When Sc2La2SrO7 in I4/mmm is calculated with r²SCAN, the calculated Eg is 3.87 eV.